Calculations on a surface Mo atom (bonded to 10 Mo, and to Mg of the adsorbate; 0.1 Å below the adsorbate-free surface's top heavy atom; one of 2 alike) beside intact adsorbed MgCp2 on adsorbate-free Mo(110) (coverage 0.89 per nm²) with r2SCAN+rVV10 (remark: partly dissociated, with a bond stretched by over 18%) yield a shortest bond length Mo-Mo of 2.59 Å, a longest bond length Mo-Mo of 3.23 Å and a bond length Mo-Mg (to the adsorbate) of 2.80 Å.